Relaxed structures from a DFT study of these cases:
- a 2-atom Ru cluster on hydroxylated monoclinic HfO2(-111), with 2.3 terminal OH and 2.3 bridging OH per nm²
- a single Ru adatom on hydroxylated monoclinic HfO2(-111), with 2.3 terminal OH and 2.3 bridging OH per nm²
- a 3-atom Ru cluster on hydroxylated monoclinic HfO2(-111), with 2.3 terminal OH and 2.3 bridging OH per nm²
- a 4-atom Ru cluster on hydroxylated monoclinic HfO2(-111), with 2.3 terminal OH and 2.3 bridging OH per nm²
- a 5-atom Ru cluster on hydroxylated monoclinic HfO2(-111), with 2.3 terminal OH and 2.3 bridging OH per nm²
- a 6-atom Ru cluster on hydroxylated monoclinic HfO2(-111), with 2.3 terminal OH and 2.3 bridging OH per nm²

They can include metastable forms and reference structures, such as a clean host or a free molecule. Learned potentials proposed many of the starting structures, and made any amorphous part.

A slab (H12Hf36O78Ru4, net moment 6 μB), relaxed in PBEsol with the first 45 atoms held:
130
Lattice="11.8704 0 0 -4.9449 11.0328 0 0 0 29.8" pbc="T T F"
H 5.752 0.768 2.002
H 0.146 4.445 2.002
H 6.412 8.123 2.002
O 6.536 0.736 2.554
O 0.931 4.414 2.554
O 7.197 8.091 2.554
H 7.313 2.318 2.788
H 1.708 5.995 2.788
H -3.897 9.673 2.788
O 7.826 3.063 3.194
O 2.221 6.74 3.194
O -3.384 10.418 3.194
O 10.59 0.437 3.717
O 4.985 4.115 3.717
O -0.62 7.792 3.717
O 4.18 0.523 3.891
O -1.425 4.201 3.891
O 4.84 7.878 3.891
O 1.743 1.993 4.308
Hf 9.5 2.306 4.263
O 8.008 5.67 4.308
Hf 3.895 5.984 4.263
O 2.403 9.348 4.308
Hf -1.71 9.662 4.263
Hf 6.26 0.164 4.484
O 8.253 0.694 4.527
Hf 3.756 2.563 4.467
Hf 0.655 3.842 4.484
O 2.648 4.372 4.527
Hf -1.849 6.241 4.467
Hf 6.92 7.519 4.484
O -2.957 8.05 4.527
Hf 4.416 9.918 4.467
Hf 0.508 0.409 4.787
Hf 6.773 4.087 4.787
Hf 1.168 7.764 4.787
O 5.818 2.115 5.187
O 0.212 5.793 5.187
O 6.478 9.47 5.187
O -0.556 2.245 5.378
O 5.71 5.923 5.378
O 0.105 9.6 5.378
O 8.502 3.201 5.728
O 2.897 6.879 5.728
O -2.708 10.556 5.728
O 3.721 2.778 6.44
O -1.898 6.475 6.425
O 4.352 10.137 6.439
O 6.633 0.17 6.82
O 1.018 3.83 6.788
O 7.266 7.525 6.788
O 0.208 0.31 6.947
O 0.859 7.654 6.931
O 6.476 3.965 6.952
Hf 5.51 1.97 7.295
Hf -0.114 5.655 7.281
Hf 6.121 9.348 7.313
O -1.396 4.101 7.538
Hf 6.001 5.966 7.537
Hf 0.394 9.651 7.531
O 4.22 0.419 7.567
Hf -0.273 2.297 7.575
O 4.871 7.75 7.586
O 9.626 1.69 7.713
Hf 8.519 3.505 7.743
O 4.029 5.337 7.697
Hf 2.901 7.153 7.747
O -1.579 9.053 7.695
Hf -2.704 10.869 7.747
Hf 2.757 3.787 7.99
Hf -2.852 7.495 7.963
Hf 8.403 0.103 8.061
O 8.034 5.508 8.315
O 2.39 9.128 8.342
O 1.767 1.809 8.354
O 1.619 5.621 8.505
O -3.974 9.326 8.512
O 7.251 1.95 8.596
O -1.074 6.671 8.833
O 4.553 2.916 8.887
O 5.166 10.273 8.878
O -0.244 2.692 9.573
O 5.995 6.217 9.574
O 0.368 9.981 9.582
O 8.842 3.631 9.862
O 3.208 7.171 9.892
O -2.367 10.899 9.904
O 2.452 3.689 10.084
O -3.18 7.388 10.07
O 3.04 10.952 10.146
Hf 2.102 9.025 10.447
Hf 1.433 1.733 10.487
Hf 7.763 5.389 10.457
Hf -3.615 9.344 10.728
O 0.245 0.117 10.839
Hf 7.668 2.008 10.77
Hf 4.513 3.216 10.833
O -0.026 5.127 10.802
Hf 1.973 5.611 10.79
Hf -1.119 6.937 10.786
O 6.272 8.691 10.815
O 6.52 3.809 10.932
O 9.761 1.545 11.009
O 0.881 7.471 10.96
Hf 5.163 10.498 10.982
O 5.705 1.435 11.111
Hf -1.306 3.556 11.127
Hf 5.008 7.08 11.07
Hf -0.595 10.852 11.076
O 4.067 5.225 11.449
O 3.265 1.669 11.535
O -1.6 8.978 11.46
O -2.347 5.464 11.565
O 3.796 8.782 11.642
O 0.416 2.744 12.092
O 6.709 6.323 12.128
O 1.076 9.989 12.128
O 8.791 3.054 12.527
H 0.949 3.514 12.493
H 1.675 10.674 12.522
H 7.179 7.064 12.57
O 1.71 4.978 12.716
O -3.947 9.171 12.837
Ru 9.3 1.067 13.006
H 8.386 3.676 13.155
H 2.538 4.914 13.221
H -3.123 9.086 13.351
Ru 4.027 9.577 13.543
Ru 6.238 10.143 13.72
Ru 9.472 0.139 15.164

A slab (H12Hf36O78Ru4, net moment 6 μB), relaxed in rev-vdW-DF2 with the first 45 atoms held:
130
Lattice="11.8704 0 0 -4.9449 11.0328 0 0 0 29.8" pbc="T T F"
H 5.752 0.768 2.002
H 0.146 4.445 2.002
H 6.412 8.123 2.002
O 6.536 0.736 2.554
O 0.931 4.414 2.554
O 7.197 8.091 2.554
H 7.313 2.318 2.788
H 1.708 5.995 2.788
H -3.897 9.673 2.788
O 7.826 3.063 3.194
O 2.221 6.74 3.194
O -3.384 10.418 3.194
O 10.59 0.437 3.717
O 4.985 4.115 3.717
O -0.62 7.792 3.717
O 4.18 0.523 3.891
O -1.425 4.201 3.891
O 4.84 7.878 3.891
O 1.743 1.993 4.308
Hf 9.5 2.306 4.263
O 8.008 5.67 4.308
Hf 3.895 5.984 4.263
O 2.403 9.348 4.308
Hf -1.71 9.662 4.263
Hf 6.26 0.164 4.484
O 8.253 0.694 4.527
Hf 3.756 2.563 4.467
Hf 0.655 3.842 4.484
O 2.648 4.372 4.527
Hf -1.849 6.241 4.467
Hf 6.92 7.519 4.484
O -2.957 8.05 4.527
Hf 4.416 9.918 4.467
Hf 0.508 0.409 4.787
Hf 6.773 4.087 4.787
Hf 1.168 7.764 4.787
O 5.818 2.115 5.187
O 0.212 5.793 5.187
O 6.478 9.47 5.187
O -0.556 2.245 5.378
O 5.71 5.923 5.378
O 0.105 9.6 5.378
O 8.502 3.201 5.728
O 2.897 6.879 5.728
O -2.708 10.556 5.728
O -1.903 6.471 6.439
O 3.715 2.775 6.456
O 4.348 10.135 6.455
O 6.636 0.168 6.835
O 1.022 3.825 6.804
O 7.27 7.523 6.802
O 0.856 7.65 6.949
O 0.204 0.306 6.966
O 6.472 3.959 6.973
Hf 5.509 1.973 7.318
Hf -0.113 5.657 7.302
Hf 6.122 9.35 7.335
O 4.219 0.416 7.594
Hf -0.274 2.292 7.604
O -1.397 4.099 7.566
Hf 6 5.962 7.562
O 4.87 7.747 7.612
Hf 0.393 9.647 7.557
O 9.624 1.681 7.732
O 4.028 5.327 7.713
O -1.581 9.045 7.708
Hf 8.517 3.498 7.763
Hf 2.899 7.145 7.767
Hf -2.706 10.861 7.765
Hf 2.753 3.776 8.025
Hf -2.854 7.484 7.992
Hf 8.399 0.09 8.091
O 8.035 5.503 8.344
O 1.769 1.801 8.389
O 2.394 9.123 8.376
O 1.614 5.614 8.539
O 7.246 1.942 8.636
O -3.98 9.32 8.551
O 4.552 2.907 8.934
O -1.07 6.665 8.874
O 5.168 10.265 8.921
O -0.249 2.677 9.618
O 5.989 6.208 9.615
O 0.363 9.969 9.624
O 8.849 3.627 9.901
O 3.213 7.16 9.93
O -2.365 10.89 9.943
O 2.444 3.68 10.142
O -3.185 7.379 10.114
O 3.038 10.942 10.196
Hf 1.434 1.718 10.536
Hf 7.764 5.383 10.504
Hf 2.105 9.015 10.495
Hf 7.665 1.996 10.826
O -0.026 5.108 10.848
Hf -1.119 6.93 10.84
Hf -3.619 9.333 10.79
O 0.239 0.108 10.898
Hf 4.509 3.205 10.894
Hf 1.972 5.601 10.866
O 6.271 8.68 10.876
O 6.517 3.8 10.981
O 0.882 7.466 11.016
Hf 5.154 10.489 11.041
O 9.759 1.535 11.08
Hf 5.004 7.067 11.128
Hf -0.6 10.836 11.139
O 5.702 1.419 11.165
Hf -1.315 3.548 11.187
O 4.067 5.212 11.517
O -1.598 8.963 11.522
O 3.254 1.653 11.617
O -2.352 5.463 11.638
O 3.795 8.774 11.709
O 0.4 2.709 12.173
O 6.707 6.297 12.2
O 1.075 9.97 12.202
O 8.78 3.058 12.598
H 0.923 3.444 12.61
H 1.662 10.654 12.609
H 7.186 7.005 12.677
O 1.701 5.048 12.817
O -3.935 9.188 12.913
Ru 9.274 1.042 13.095
H 8.372 3.692 13.214
H 2.505 5.014 13.361
H -3.117 9.096 13.435
Ru 3.982 9.541 13.658
Ru 6.216 10.12 13.831
Ru 9.423 0.11 15.284

A slab (H12Hf36O78Ru5, net moment 2 μB), relaxed in r2SCAN+rVV10 with the first 45 atoms held:
131
Lattice="11.8704 0 0 -4.9449 11.0328 0 0 0 29.8" pbc="T T F"
H 5.752 0.768 2.002
H 0.146 4.445 2.002
H 6.412 8.123 2.002
O 6.536 0.736 2.554
O 0.931 4.414 2.554
O 7.197 8.091 2.554
H 7.313 2.318 2.788
H 1.708 5.995 2.788
H -3.897 9.673 2.788
O 7.826 3.063 3.194
O 2.221 6.74 3.194
O -3.384 10.418 3.194
O 10.59 0.437 3.717
O 4.985 4.115 3.717
O -0.62 7.792 3.717
O 4.18 0.523 3.891
O -1.425 4.201 3.891
O 4.84 7.878 3.891
O 1.743 1.993 4.308
Hf 9.5 2.306 4.263
O 8.008 5.67 4.308
Hf 3.895 5.984 4.263
O 2.403 9.348 4.308
Hf -1.71 9.662 4.263
Hf 6.26 0.164 4.484
O 8.253 0.694 4.527
Hf 3.756 2.563 4.467
Hf 0.655 3.842 4.484
O 2.648 4.372 4.527
Hf -1.849 6.241 4.467
Hf 6.92 7.519 4.484
O -2.957 8.05 4.527
Hf 4.416 9.918 4.467
Hf 0.508 0.409 4.787
Hf 6.773 4.087 4.787
Hf 1.168 7.764 4.787
O 5.818 2.115 5.187
O 0.212 5.793 5.187
O 6.478 9.47 5.187
O -0.556 2.245 5.378
O 5.71 5.923 5.378
O 0.105 9.6 5.378
O 8.502 3.201 5.728
O 2.897 6.879 5.728
O -2.708 10.556 5.728
O 3.707 2.793 6.429
O -1.907 6.475 6.427
O 4.376 10.139 6.437
O 6.615 0.16 6.787
O 1.01 3.838 6.786
O 7.288 7.513 6.802
O 6.475 3.981 6.943
O 0.85 7.658 6.949
O 0.211 0.289 6.952
Hf 5.488 1.993 7.286
Hf -0.117 5.662 7.309
Hf 6.155 9.325 7.295
Hf -0.267 2.284 7.53
O -1.388 4.069 7.543
O 4.213 0.422 7.585
Hf 5.994 5.969 7.561
O 4.89 7.77 7.581
Hf 0.399 9.638 7.554
O 9.634 1.663 7.709
Hf 8.523 3.494 7.744
O 4.031 5.378 7.697
Hf -2.693 10.86 7.742
Hf 2.898 7.186 7.764
O -1.582 9.034 7.753
Hf 8.356 0.099 7.99
Hf 2.744 3.835 7.994
Hf -2.83 7.438 8.018
O 1.778 1.821 8.323
O 2.43 9.169 8.329
O 8.02 5.473 8.366
O 7.243 1.95 8.513
O 1.64 5.649 8.509
O -3.983 9.298 8.564
O 4.54 3.019 8.827
O -1.173 6.506 8.847
O 5.193 10.28 8.886
O -0.258 2.59 9.556
O 6.021 6.281 9.617
O 0.43 10.035 9.563
O 8.849 3.541 9.897
O 3.288 7.275 9.899
O -2.42 10.95 9.896
O 2.429 3.721 10.093
O 3.105 11.015 10.111
O -3.163 7.336 10.199
Hf 1.486 1.746 10.46
Hf 7.753 5.36 10.505
O 0.816 7.511 10.487
Hf 2.101 9.069 10.525
O 5.619 1.473 10.715
Hf -3.634 9.363 10.744
Hf 7.613 1.964 10.765
Hf 4.495 3.271 10.776
O 0.025 5.06 10.827
Hf 5.158 10.597 10.833
O 0.216 0.143 10.878
O 6.528 3.796 10.95
Hf 1.993 5.731 10.917
Hf -1.058 6.901 10.87
O 6.294 8.786 11.015
Hf -0.599 10.979 10.981
Hf -1.233 3.442 11.067
Hf 4.984 7.132 11.113
O -1.525 9.043 11.29
O 9.668 1.571 11.419
O 4.11 5.242 11.378
O 3.274 1.732 11.549
O 9.458 5.138 11.74
O 3.934 9.065 11.734
O 0.415 2.615 12.105
O 0.982 10.25 12.145
O 6.694 6.3 12.156
H 1.538 11.017 12.503
H 1.005 3.272 12.555
O 7.286 1.376 12.706
H 7.239 6.851 12.73
O 1.969 4.606 12.816
O -3.382 9.45 12.855
Ru 2.67 7.968 12.995
H 2.868 4.581 13.167
Ru -1.572 8.352 13.231
H 8.063 1.31 13.268
Ru -1.356 6.059 13.359
H -4.03 9.655 13.532
Ru 0.905 6.197 13.666
Ru 0.607 8.535 13.845

A slab (H12Hf36O78Ru5, net moment 4 μB), relaxed in r2SCAN+rVV10 with the first 45 atoms held:
131
Lattice="11.8704 0 0 -4.9449 11.0328 0 0 0 29.8" pbc="T T F"
H 5.752 0.768 2.002
H 0.146 4.445 2.002
H 6.412 8.123 2.002
O 6.536 0.736 2.554
O 0.931 4.414 2.554
O 7.197 8.091 2.554
H 7.313 2.318 2.788
H 1.708 5.995 2.788
H -3.897 9.673 2.788
O 7.826 3.063 3.194
O 2.221 6.74 3.194
O -3.384 10.418 3.194
O 10.59 0.437 3.717
O 4.985 4.115 3.717
O -0.62 7.792 3.717
O 4.18 0.523 3.891
O -1.425 4.201 3.891
O 4.84 7.878 3.891
O 1.743 1.993 4.308
Hf 9.5 2.306 4.263
O 8.008 5.67 4.308
Hf 3.895 5.984 4.263
O 2.403 9.348 4.308
Hf -1.71 9.662 4.263
Hf 6.26 0.164 4.484
O 8.253 0.694 4.527
Hf 3.756 2.563 4.467
Hf 0.655 3.842 4.484
O 2.648 4.372 4.527
Hf -1.849 6.241 4.467
Hf 6.92 7.519 4.484
O -2.957 8.05 4.527
Hf 4.416 9.918 4.467
Hf 0.508 0.409 4.787
Hf 6.773 4.087 4.787
Hf 1.168 7.764 4.787
O 5.818 2.115 5.187
O 0.212 5.793 5.187
O 6.478 9.47 5.187
O -0.556 2.245 5.378
O 5.71 5.923 5.378
O 0.105 9.6 5.378
O 8.502 3.201 5.728
O 2.897 6.879 5.728
O -2.708 10.556 5.728
O 3.72 2.78 6.434
O -1.893 6.473 6.426
O 4.354 10.147 6.441
O 6.635 0.165 6.818
O 1.018 3.833 6.79
O 7.269 7.53 6.786
O 0.862 7.656 6.937
O 0.203 0.306 6.956
O 6.469 3.964 6.957
Hf 5.506 1.97 7.293
Hf -0.109 5.659 7.288
Hf 6.119 9.355 7.329
O -1.392 4.102 7.538
Hf 5.998 5.97 7.536
Hf 0.399 9.649 7.54
O 4.222 0.412 7.561
Hf -0.281 2.295 7.585
O 4.867 7.754 7.563
O 9.627 1.689 7.725
Hf 8.523 3.515 7.74
O 4.028 5.34 7.708
Hf 2.906 7.167 7.749
O -1.573 9.045 7.693
Hf -2.697 10.857 7.742
Hf 2.758 3.789 7.976
Hf -2.852 7.489 7.959
Hf 8.405 0.088 8.065
O 1.779 1.803 8.333
O 8.032 5.515 8.297
O 2.403 9.134 8.354
O 1.621 5.632 8.519
O -3.968 9.317 8.521
O 7.248 1.95 8.581
O -1.064 6.663 8.845
O 4.52 2.884 8.877
O 5.143 10.253 8.896
O -0.219 2.709 9.591
O 6 6.275 9.559
O 0.405 10.002 9.586
O 8.851 3.663 9.853
O 3.209 7.201 9.903
O -2.349 10.886 9.898
O 2.446 3.687 10.076
O -3.173 7.38 10.064
O 3.029 10.952 10.178
Hf 1.485 1.718 10.437
Hf 7.75 5.402 10.443
Hf 2.142 9.038 10.485
O 0.254 0.136 10.727
Hf 7.613 2.012 10.717
Hf -3.642 9.318 10.739
Hf 4.494 3.229 10.819
O 6.46 3.831 10.753
O -0.021 5.096 10.831
Hf 1.973 5.609 10.793
Hf -1.113 6.912 10.797
O 6.265 8.711 10.798
O 9.708 1.608 10.953
O 0.896 7.457 11.016
Hf 5.187 10.578 11.024
O 5.694 1.43 11.117
Hf -1.338 3.53 11.133
Hf 5.007 7.116 11.072
Hf -0.6 10.847 11.067
O 4.055 5.236 11.426
O 3.258 1.669 11.542
O -1.576 8.965 11.457
O -2.353 5.445 11.576
O 3.801 8.798 11.727
O 0.497 2.702 12.144
O 6.685 6.29 12.115
O 1.001 9.927 12.163
O 8.331 3.051 12.499
H 1.021 3.492 12.508
H 7.212 6.991 12.551
O 1.723 4.935 12.726
H 0.73 9.179 12.707
O -3.829 8.633 12.791
Ru 9.327 1.33 13.104
H 7.882 3.675 13.077
H 2.534 4.886 13.239
H -2.968 8.578 13.221
Ru 4.354 9.928 13.466
Ru -0.229 1.181 13.57
Ru 6.652 9.945 13.652
Ru 9.98 0.457 15.234

A slab (H12Hf36O78Ru5, net moment 2 μB), relaxed in r2SCAN+rVV10 with the first 45 atoms held:
131
Lattice="11.8704 0 0 -4.9449 11.0328 0 0 0 29.8" pbc="T T F"
H 5.752 0.768 2.002
H 0.146 4.445 2.002
H 6.412 8.123 2.002
O 6.536 0.736 2.554
O 0.931 4.414 2.554
O 7.197 8.091 2.554
H 7.313 2.318 2.788
H 1.708 5.995 2.788
H -3.897 9.673 2.788
O 7.826 3.063 3.194
O 2.221 6.74 3.194
O -3.384 10.418 3.194
O 10.59 0.437 3.717
O 4.985 4.115 3.717
O -0.62 7.792 3.717
O 4.18 0.523 3.891
O -1.425 4.201 3.891
O 4.84 7.878 3.891
O 1.743 1.993 4.308
Hf 9.5 2.306 4.263
O 8.008 5.67 4.308
Hf 3.895 5.984 4.263
O 2.403 9.348 4.308
Hf -1.71 9.662 4.263
Hf 6.26 0.164 4.484
O 8.253 0.694 4.527
Hf 3.756 2.563 4.467
Hf 0.655 3.842 4.484
O 2.648 4.372 4.527
Hf -1.849 6.241 4.467
Hf 6.92 7.519 4.484
O -2.957 8.05 4.527
Hf 4.416 9.918 4.467
Hf 0.508 0.409 4.787
Hf 6.773 4.087 4.787
Hf 1.168 7.764 4.787
O 5.818 2.115 5.187
O 0.212 5.793 5.187
O 6.478 9.47 5.187
O -0.556 2.245 5.378
O 5.71 5.923 5.378
O 0.105 9.6 5.378
O 8.502 3.201 5.728
O 2.897 6.879 5.728
O -2.708 10.556 5.728
O 3.708 2.796 6.428
O -1.906 6.478 6.426
O 4.377 10.143 6.436
O 6.617 0.16 6.786
O 1.013 3.836 6.785
O 7.29 7.513 6.804
O 6.476 3.985 6.942
O 0.85 7.66 6.947
O 0.211 0.291 6.95
Hf 5.488 1.991 7.284
Hf -0.115 5.657 7.305
Hf 6.156 9.324 7.295
Hf -0.266 2.284 7.53
O -1.389 4.068 7.529
O 4.212 0.422 7.574
Hf 5.995 5.969 7.564
O 4.889 7.77 7.57
Hf 0.4 9.638 7.554
O 9.637 1.663 7.714
Hf 8.523 3.498 7.743
O 4.035 5.378 7.702
Hf -2.693 10.862 7.742
Hf 2.898 7.19 7.765
O -1.578 9.032 7.759
Hf 8.357 0.104 7.986
Hf 2.747 3.839 7.992
Hf -2.832 7.442 8.014
O 1.781 1.818 8.327
O 2.432 9.171 8.329
O 8.021 5.473 8.367
O 7.243 1.954 8.51
O 1.641 5.651 8.504
O -3.983 9.305 8.562
O 4.541 3.014 8.826
O -1.175 6.496 8.842
O 5.196 10.275 8.884
O -0.253 2.603 9.552
O 6.027 6.295 9.619
O 0.431 10.049 9.562
O 8.857 3.541 9.894
O 3.297 7.273 9.899
O -2.407 10.945 9.9
O 2.433 3.726 10.09
O 3.108 11.024 10.104
O -3.153 7.348 10.191
Hf 1.492 1.748 10.46
Hf 7.761 5.361 10.506
O 0.824 7.521 10.463
Hf 2.107 9.078 10.523
O 5.625 1.477 10.723
Hf -3.624 9.365 10.745
Hf 7.621 1.967 10.759
Hf 4.498 3.275 10.774
O 0.031 5.066 10.825
Hf -1.047 6.915 10.848
Hf 5.166 10.603 10.828
O 0.219 0.153 10.855
O 6.534 3.8 10.939
Hf 2 5.734 10.912
O 6.311 8.795 11.039
Hf -0.59 10.985 10.989
Hf -1.225 3.449 11.063
Hf 4.99 7.137 11.119
O -1.504 9.027 11.297
O 9.676 1.573 11.416
O 4.117 5.244 11.376
O 3.277 1.738 11.549
O 9.456 5.141 11.741
O 3.944 9.075 11.721
O 0.422 2.622 12.102
O 0.999 10.255 12.142
O 6.703 6.295 12.152
H 1.009 3.287 12.547
H 1.557 11.029 12.496
O 7.295 1.365 12.7
O 1.962 4.62 12.812
H 7.24 6.8 12.773
O -3.339 9.553 12.844
Ru 2.686 7.987 12.991
H 2.855 4.581 13.178
H 8.075 1.292 13.255
Ru -1.366 6.116 13.334
Ru -1.561 8.416 13.261
H -3.988 9.786 13.511
Ru 0.908 6.237 13.631
Ru 0.621 8.577 13.861

A slab (H12Hf36O78Ru5, net moment 4 μB), relaxed in r2SCAN+rVV10 with the first 45 atoms held:
131
Lattice="11.8704 0 0 -4.9449 11.0328 0 0 0 29.8" pbc="T T F"
H 5.752 0.768 2.002
H 0.146 4.445 2.002
H 6.412 8.123 2.002
O 6.536 0.736 2.554
O 0.931 4.414 2.554
O 7.197 8.091 2.554
H 7.313 2.318 2.788
H 1.708 5.995 2.788
H -3.897 9.673 2.788
O 7.826 3.063 3.194
O 2.221 6.74 3.194
O -3.384 10.418 3.194
O 10.59 0.437 3.717
O 4.985 4.115 3.717
O -0.62 7.792 3.717
O 4.18 0.523 3.891
O -1.425 4.201 3.891
O 4.84 7.878 3.891
O 1.743 1.993 4.308
Hf 9.5 2.306 4.263
O 8.008 5.67 4.308
Hf 3.895 5.984 4.263
O 2.403 9.348 4.308
Hf -1.71 9.662 4.263
Hf 6.26 0.164 4.484
O 8.253 0.694 4.527
Hf 3.756 2.563 4.467
Hf 0.655 3.842 4.484
O 2.648 4.372 4.527
Hf -1.849 6.241 4.467
Hf 6.92 7.519 4.484
O -2.957 8.05 4.527
Hf 4.416 9.918 4.467
Hf 0.508 0.409 4.787
Hf 6.773 4.087 4.787
Hf 1.168 7.764 4.787
O 5.818 2.115 5.187
O 0.212 5.793 5.187
O 6.478 9.47 5.187
O -0.556 2.245 5.378
O 5.71 5.923 5.378
O 0.105 9.6 5.378
O 8.502 3.201 5.728
O 2.897 6.879 5.728
O -2.708 10.556 5.728
O 3.72 2.781 6.433
O -1.893 6.473 6.426
O 4.356 10.148 6.442
O 6.635 0.162 6.817
O 1.017 3.833 6.787
O 7.271 7.529 6.787
O 0.861 7.656 6.937
O 0.202 0.306 6.954
O 6.469 3.966 6.954
Hf 5.508 1.969 7.292
Hf -0.109 5.66 7.289
Hf 6.118 9.356 7.33
O -1.391 4.102 7.542
Hf 6 5.971 7.538
Hf 0.399 9.648 7.543
O 4.223 0.411 7.556
Hf -0.279 2.293 7.574
O 4.867 7.755 7.555
O 9.629 1.692 7.73
Hf 8.521 3.514 7.741
O 4.032 5.339 7.713
Hf 2.908 7.169 7.75
O -1.574 9.044 7.696
Hf -2.694 10.857 7.74
Hf 2.759 3.788 7.973
Hf -2.852 7.486 7.96
Hf 8.405 0.089 8.065
O 1.779 1.803 8.33
O 8.035 5.511 8.302
O 2.402 9.134 8.355
O 1.625 5.63 8.514
O -3.969 9.318 8.522
O 7.244 1.954 8.571
O -1.069 6.662 8.845
O 4.514 2.875 8.876
O 5.147 10.255 8.9
O -0.214 2.702 9.583
O 6.013 6.303 9.558
O 0.395 9.999 9.592
O 8.849 3.656 9.865
O 3.226 7.199 9.898
O -2.352 10.897 9.894
O 2.446 3.687 10.077
O -3.174 7.378 10.07
O 3.035 10.966 10.169
Hf 1.493 1.713 10.437
Hf 7.754 5.404 10.448
Hf 2.136 9.033 10.489
Hf 7.61 2.015 10.717
O 6.452 3.844 10.714
Hf -3.633 9.323 10.73
O 0.255 0.141 10.757
Hf 4.493 3.235 10.816
O -0.006 5.101 10.808
Hf 1.985 5.617 10.784
Hf -1.109 6.92 10.799
O 6.269 8.728 10.82
O 9.705 1.629 10.999
O 0.895 7.461 10.957
Hf 5.178 10.588 11.036
O 5.688 1.45 11.144
Hf -1.306 3.545 11.097
Hf 5.013 7.126 11.072
Hf -0.595 10.843 11.081
O 4.063 5.241 11.426
O -1.573 8.97 11.43
O 3.256 1.663 11.545
O -2.341 5.428 11.573
O 3.802 8.809 11.717
O 6.692 6.295 12.119
O 1.045 9.96 12.149
O 0.478 2.701 12.151
H 1.008 3.494 12.508
O 8.147 2.95 12.571
H 7.212 6.992 12.566
H 1.618 10.57 12.644
O 1.719 4.931 12.71
O -3.813 8.715 12.802
Ru 9.27 1.296 13.123
H 7.647 3.522 13.159
H 2.518 4.893 13.242
H -2.948 8.654 13.226
Ru 4.356 9.897 13.48
Ru -0.276 1.197 13.599
Ru 6.649 9.975 13.709
Ru 9.944 0.447 15.256

A slab (H12Hf36O78Ru5, net moment 2 μB), relaxed in r2SCAN+rVV10 with the first 45 atoms held:
131
Lattice="11.8704 0 0 -4.9449 11.0328 0 0 0 29.8" pbc="T T F"
H 5.752 0.768 2.002
H 0.146 4.445 2.002
H 6.412 8.123 2.002
O 6.536 0.736 2.554
O 0.931 4.414 2.554
O 7.197 8.091 2.554
H 7.313 2.318 2.788
H 1.708 5.995 2.788
H -3.897 9.673 2.788
O 7.826 3.063 3.194
O 2.221 6.74 3.194
O -3.384 10.418 3.194
O 10.59 0.437 3.717
O 4.985 4.115 3.717
O -0.62 7.792 3.717
O 4.18 0.523 3.891
O -1.425 4.201 3.891
O 4.84 7.878 3.891
O 1.743 1.993 4.308
Hf 9.5 2.306 4.263
O 8.008 5.67 4.308
Hf 3.895 5.984 4.263
O 2.403 9.348 4.308
Hf -1.71 9.662 4.263
Hf 6.26 0.164 4.484
O 8.253 0.694 4.527
Hf 3.756 2.563 4.467
Hf 0.655 3.842 4.484
O 2.648 4.372 4.527
Hf -1.849 6.241 4.467
Hf 6.92 7.519 4.484
O -2.957 8.05 4.527
Hf 4.416 9.918 4.467
Hf 0.508 0.409 4.787
Hf 6.773 4.087 4.787
Hf 1.168 7.764 4.787
O 5.818 2.115 5.187
O 0.212 5.793 5.187
O 6.478 9.47 5.187
O -0.556 2.245 5.378
O 5.71 5.923 5.378
O 0.105 9.6 5.378
O 8.502 3.201 5.728
O 2.897 6.879 5.728
O -2.708 10.556 5.728
O 3.7 2.796 6.442
O -1.887 6.466 6.434
O 4.368 10.14 6.426
O 6.606 0.172 6.777
O 1.027 3.837 6.815
O 7.285 7.496 6.788
O 0.207 0.302 6.937
O 6.467 3.978 6.949
O 0.861 7.649 6.949
Hf 5.467 1.996 7.324
Hf -0.107 5.653 7.3
Hf 6.158 9.332 7.291
Hf -0.262 2.293 7.537
Hf 0.396 9.646 7.539
O 4.204 0.406 7.572
O -1.385 4.085 7.559
Hf 6 5.958 7.568
O 4.888 7.775 7.579
O 9.635 1.69 7.69
Hf 8.51 3.498 7.75
O 4.022 5.371 7.716
Hf 2.916 7.197 7.739
O -1.567 9.014 7.733
Hf -2.701 10.836 7.745
Hf 8.357 0.138 7.954
Hf 2.795 3.786 8.043
Hf -2.846 7.447 7.993
O 2.433 9.187 8.296
O 1.759 1.785 8.359
O 8.051 5.468 8.352
O 7.227 1.956 8.521
O 1.647 5.647 8.539
O -3.981 9.292 8.502
O 5.204 10.359 8.836
O 4.51 2.937 8.904
O -1.108 6.536 8.886
O -0.268 2.634 9.58
O 6.027 6.241 9.58
O 0.444 10.039 9.558
O 8.821 3.512 9.912
O 3.262 7.361 9.893
O -2.411 10.847 9.894
O 8.054 0.013 10.06
O -3.174 7.353 10.112
O 2.389 3.66 10.161
Hf 1.483 1.688 10.476
Hf 7.705 5.347 10.504
Hf 2.168 9.136 10.458
O 0.798 7.569 10.584
Hf 2.046 5.73 10.718
Hf 7.571 1.937 10.81
O 6.25 8.798 10.758
Hf -3.632 9.289 10.803
Hf 5.188 10.635 10.791
O 5.594 1.393 10.853
Hf -1.171 6.901 10.853
O 0.245 0.12 10.954
Hf 4.469 3.182 10.996
O 6.525 3.757 11
Hf -0.638 10.844 11.018
Hf -1.287 3.456 11.061
O 0.064 5.098 11.052
O 4.125 5.256 11.132
Hf 5.013 7.213 11.092
O 9.668 1.608 11.441
O -1.515 8.931 11.436
O 3.202 1.558 11.582
O -2.358 5.301 11.571
O 3.951 9.201 11.678
O 0.391 2.594 12.136
O 6.714 6.39 12.09
O 1.004 10.073 12.167
H 7.219 7.108 12.54
H 1.554 10.817 12.581
O 7.341 1.19 12.718
H 1.007 3.132 12.663
Ru 0.997 7.914 12.732
O -3.886 8.747 12.74
O 4.313 3.669 13.11
Ru 3.187 5.421 13.105
Ru 0.794 5.53 13.118
H 8.145 1.13 13.24
Ru 3.283 7.81 13.196
H -3.1 8.723 13.292
H 4.247 3.055 13.844
Ru 1.879 6.682 14.851
